optB86b-vdW gives a Bi-for-S substitution (next to 6 Pb) in rhombohedral SnPb₆S₇ in R3̄ (1 in every 28 substituted) a calculated E_LUMO − E_HOMO of 0.000 eV. r2SCAN gives tetragonal Ni₄PtCo₄ in I4/mmm a lattice parameter a of 7.520 Å, a cell length c of 3.567 Å, a calculated density of 10.96 g/cm³, a mean distance to the closest neighbouring atom of 2.423 Å and a separation of the closest pair of atoms of 2.379 Å. PBEsol predicts that a trigonal Au₂Pt(112̄0) slab in P3̄m1 (film 5.7 angstroms in thickness) has a work function Φ of 5.23 eV. vdW-DF-cx predicts that a (001) film of CrP4 (about 11 Å thick, with As for the outermost P) has a work function Φ of 5.05 eV. r2SCAN predicts that a rhombohedral Sc₂AsTe(112̄0) slab in R3̄m (film 13.8 angstroms in thickness) has a mean distance to the closest neighbouring atom of 2.733 Å, a film thickness measured between the outermost atomic centers of 12.33 Å and a separation of the closest pair of atoms of 2.590 Å. HSE06 gives a neutral Bi vacancy in BaCuBiAs in P4/nmm (32-atom cell) an electronic density of states near the Fermi level (within about 0.4 eV) of 0.465 states/eV per atom. r2SCAN gives In substituting for Pd (site 4 of 4) in Pd9CuBi2 in P4/mmm (1 in 18) an electronic density of states near the Fermi level (within about 0.4 eV) of 0.393 states/eV per atom. v2-sregTM predicts that a hexagonal ordered MnAs₀.₅Sb₀.₅(112̄0) slab in P6̄m2 (film 7.5 angstroms in thickness) has a total magnetic moment per atom of 1.78 Bohr magnetons per atom. HISS+SOC gives N substituting for C (site 1 of 3) in GeSi12C3 in Cm (1 in 6) (remark: doubtful: the cells may differ in a second way, such as a distortion that only some of them made, so their differences needn't come from the stated change) an electronic density of states near the Fermi level (within about 0.4 eV) of 0.055 states/eV per atom. HISS gives the (110) surface of TiRhCoZn in F-43m (8.3 Å film) a work function Φ of 4.36 eV. BLYP gives monoclinic TlLa₅Se₂S₂ in Cm (remark: doubtful: it includes the strain energy of another functional's geometry) a formation energy from the elements of -1.73 eV atom⁻¹. HSE06 gives a cubic Pt₃Yb(111) slab in Pm3̄m (film 7.0 angstroms in thickness) (remark: doubtful: it includes the strain energy of another functional's geometry) a surface energy γ of 1.27 J/m². HISS gives a (100) film of CsCdAs (about 9 Å thick (on the ordered crystal's own axes), with Sb for the outermost As) a calculated minimum vertical band gap of 1.096 eV. r2SCAN predicts that neutral antisite Bi on the Te sublattice in tetragonal BiLa₂SbTe₂ in P4̄m2 (24-atom host supercell) (remark: doubtful: the moment doesn't fit the electron count, so bands are partly filled on this k-mesh) has a total spin magnetic moment of the cell of 0.637 μB and a maximum atom-resolved spin moment of 0.274 μB. LDA gives triclinic Ga₂₂Li₂Ge₃ in P1 (middle pair) (remark: doubtful) an electronic density of states near the Fermi level (within about 0.4 eV) of 0.325 states/eV per atom. MACE-MPA-0 (machine-learned potential) predicts that Cd2SiO4 in Fddd has a formation energy from the elements of -1.98 eV atom⁻¹.